Ba$_5$Se$_3$Cl$_4$ (space group R-3m) by r2SCAN+rVV10 => static k value 9.3
AgAsS$_2$ (space group Cmc2$_1$) by r2SCAN+rVV10 => static k value 20.9
HgNbO$_3$ (space group P-1) by r2SCAN+D4 => static k value 21.5
CaC2-type BaO$_2$ by PBEsol => static k value 16.1 [observed: static permittivity = 10.7 (C11, at 2 MHz)]
PbHfO$_3$ (space group R3m) by r2SCAN => static k value 52.9 [observed: PbHfO3 (Pbam): static permittivity = 390 (300 K, at 100 kHz)]
Bi$_2$GaReO$_8$ (space group Pm) by r2SCAN => static k value 18.5
Zn$_2$SiO$_4$ (space group I-42d) by r2SCAN => static k value 8.9 [observed: Zn2SiO4 (willemite, R-3): static permittivity = 6.6 (ceramic, microwave frequency)]
Hg$_3$Ta$_2$(SO$_4$)F$_{10}$ (space group Fdd2) by r2SCAN+rVV10 => static k value 10.2
KAuS (space group Cmcm) by HSE06 => static k value 12.8
LuZrO$_3$F (space group P2$_1$) by r2SCAN => static k value 17.4
PbLa2S4 (space group P-4) by r2SCAN+rVV10 => static k value 45.4
SrNb$_2$O$_6$ (space group P-3) by HSE06 => static k value 18.1 [observed: SrNb2O6 (P21/c): static permittivity = 20.1 (ceramic, at microwave frequency)]
Sr3Hf3O6(BO3)2 (space group P-62m) by r2SCAN => static k value 18.9
Sr$_3$Ga$_2$Ge$_4$O$_{14}$ (space group P321) by r2SCAN => static k value 10.9
paraelectric SbSI (space group Pnma) by r2SCAN+rVV10 => static k value 120.2 [observed: SbSI (phase not stated): static permittivity = 2000 (273 K, at 100 kHz)]
Th$_3$Si(P$_2$O$_7$)$_4$ (space group P1) by r2SCAN => static k value 7.7
Mg$_2$NbN$_3$ (space group P-1) by r2SCAN => static k value 59.5
wurtzite InAs by HSE06+D3 => static k value 13.1 [observed: InAs (zincblende, F-43m): static permittivity = 15.1 (300 K)]
SnO$_2$ (space group C2/m) by LDA => static k value 10.2 [observed: SnO2 (P42/mnm): static permittivity = 9 (ceramic)]
WSI (space group F-43m) by r2SCAN => static k value 8.4
BiScN$_2$ (space group R-3m) by r2SCAN+rVV10 => static k value 246.8
LiCaP (space group P6$_3$/mmc) by r2SCAN+rVV10 => static k value 28.8
Na$_3$BO$_3$ (space group Cmc2$_1$) by r2SCAN => static k value 6.9
Na3PS4 (space group I-43m) by r2SCAN => static k value 11.2